According to PET-OMAD-S (machine-learned potential), Bi1 Ca1 Sb1 Zn2 (#47) (remark: without LO-TO splitting) has a highest Γ-point phonon frequency of 262 cm^-1.